{"compound": "BaMnNb4O8", "space_group": "P4/m", "method": "DFT-r2SCAN", "remark": "the magnetic order is undecided", "maximum magnetic moment on an individual atom [μB]": 2.77, "μ_0M [T]": 0.00, "absolute DOS spin polarization at E_F [%]": 0.00}
{"compound": "Cr5Te6", "space_group": "P-31m", "system": "(11-21) surface", "method": "DFT-r2SCAN", "E_vac − E_F [eV]": 4.8}
{"compound": "Sr5GeP2", "space_group": "Cmcm", "system": "spin polarisation off", "method": "DFT-r2SCAN", "heat of formation [eV per atom]": -1.0}
{"compound": "Mn2RhSi", "space_group": "I-4m2", "method": "DFT-r2SCAN", "energy gain ΔE of the spin-spiral (SS) state vs. the lowest collinear state [meV per magnetic atom]": 15.1, "magnitude of the spin-spiral wave vector q [° per nm]": 249, "spin-spiral period length 2π/q [Å]": 14, "canting angle from collinear alignment of the spin spiral's closest spins that rotate relative to each other [deg]": 44}
{"compound": "CoFeTe2", "space_group": "Pc", "method": "DFT-r2SCAN", "cell volume per atom [Å^3/atom]": 26}
{"compound": "CoSiO4", "space_group": "I-4", "method": "DFT-r2SCAN", "volumetric mass density [g cm⁻³]": 2.44, "energy relative to the most stable decomposition products [meV atom⁻¹]": 282, "atomisation energy per atom [eV per atom]": 5.25}
{"compound": "Pd3Sc2S6", "space_group": "P63/mmc", "method": "rev-vdW-DF2", "volumetric mass density [g cm⁻³]": 4.14, "energy relative to the most stable decomposition products [meV atom⁻¹]": 182}
{"compound": "Ca3RhBi3", "space_group": "P21/m", "method": "r2SCAN+rVV10", "cell volume per atom [Å^3/atom]": 30}
{"compound": "Zn3AlCrN4", "space_group": "P1", "method": "DFT-r2SCAN", "remark": "the magnetic order is undecided", "maximum magnetic moment on an individual atom [μB]": 1.71, "μ_0M [T]": 0.11, "absolute DOS spin polarization at E_F [%]": 55, "energy of the lowest non-ferromagnetic order relative to the ferromagnetic state [meV per magnetic atom]": 0.0}
{"compound": "V6InSn", "space_group": "Pmma", "method": "DFT-r2SCAN", "shear elastic modulus [GPa]": 68, "modulus of elasticity [GPa]": 172}
{"compound": "ScNi2Ge2", "space_group": "I4/mmm", "method": "DFT-r2SCAN", "bulk elastic modulus [GPa]": 135}
{"compound": "InZr3N5", "space_group": "P63/mmc", "method": "DFT-r2SCAN", "calculated bandgap energy [eV]": 1.6}
{"compound": "W6Co6Si", "space_group": "R-3m", "method": "DFT-r2SCAN", "bulk elastic modulus [GPa]": 318}
{"compound": "BiAlO3", "space_group": "P212121", "method": "G₀W₀@r2SCAN (with r2SCAN's spin-orbit coupling added)", "calculated minimum direct band gap (G0W0+SOC) [eV]": 4.51, "calculated difference between the direct and fundamental band gaps (G0W0+SOC) [eV]": 0.08}
{"compound": "Sr3Al2O6", "space_group": "I4/mmm", "method": "DFT-HSE06", "calculated bandgap energy [eV]": 3.6, "experimental value": "Sr3Al2O6 (Pa-3): band gap 6.3 eV"}
{"compound": "Cs2CoBr4", "space_group": "Pnma", "method": "r2SCAN+rVV10", "magnetic moment per atom [μ_B/atom]": 0.0}
{"compound": "Tb2Er2Fe2NiCuC4", "space_group": "P-4m2", "method": "DFT-r2SCAN", "heat of formation [eV per atom]": -0.4}
{"compound": "Ag2TeO2", "space_group": "P21", "method": "r2SCAN+rVV10", "cell volume per atom [Å^3/atom]": 16}
{"compound": "HfFeAs2", "space_group": "P4/nmm", "method": "r2SCAN+rVV10", "remark": "the magnetic order is undecided", "maximum magnetic moment on an individual atom [μB]": 2.79, "μ_0M [T]": 0.00, "absolute DOS spin polarization at E_F [%]": 0.00, "energy of the lowest non-ferromagnetic order relative to the ferromagnetic state [meV per magnetic atom]": -1.2}
{"compound": "Ag2MnCO2F6", "space_group": "C2/m", "method": "DFT-HSE06", "calculated min. direct gap [eV]": 3.07}
{"compound": "CaIn2O2", "space_group": "Cm", "method": "DFT-r2SCAN", "cell volume per atom [Å^3/atom]": 17}
{"compound": "LaNi2Rh5B2", "space_group": "Cmmm", "system": "(021) surface", "method": "DFT-PBEsol", "surface energy σ [J/m2]": 2.0}
{"compound": "Mn4AlSnGe", "space_group": "P4/nmm", "method": "DFT-r2SCAN", "cell volume per atom [Å^3/atom]": 16}
{"compound": "AlPO4", "space_group": "P21/c", "method": "DFT-r2SCAN", "shear elastic modulus [GPa]": 37, "modulus of elasticity [GPa]": 91, "experimental value": "AlPO4 (α-quartz type, P3121): shear modulus 33.02 GPa (298 K, Hill average from single-crystal constants, ultrasonic pulse)"}
{"compound": "spinel ZnSc2S4", "method": "DFT-r2SCAN", "heat of formation [eV per atom]": -1.8}
{"compound": "Mn3Be3C", "space_group": "Fd-3m", "method": "DFT-r2SCAN", "maximum magnetic moment on an individual atom [μB]": 2.44, "μ_0M [T]": 0.82, "absolute DOS spin polarization at E_F [%]": 0.00, "energy of the lowest non-ferromagnetic order relative to the ferromagnetic state [meV per magnetic atom]": -16}
{"compound": "TiW7", "space_group": "P4/mmm", "system": "(113) surface", "method": "DFT-r2SCAN", "E_vac − E_F [eV]": 4.4}
{"compound": "Na2CdSiO4", "space_group": "Pc", "method": "GW (G₀W₀@HSE06)", "calculated bandgap energy [eV]": 5.9}
{"compound": "NbPTe3Se", "space_group": "P1", "method": "r2SCAN+rVV10", "magnetic moment per atom [μ_B/atom]": 0.0}
{"compound": "CmPS3", "space_group": "Pna21", "method": "r2SCAN+rVV10", "calculated min. direct gap [eV]": 1.07}
{"compound": "chalcopyrite CuFeS2", "system": "(100) surface", "method": "DFT-r2SCAN", "surface energy σ [J/m2]": 0.7}
{"compound": "Hf3V7CrAl", "space_group": "P3m1", "method": "DFT-r2SCAN", "calculated bandgap energy [eV]": 0.0}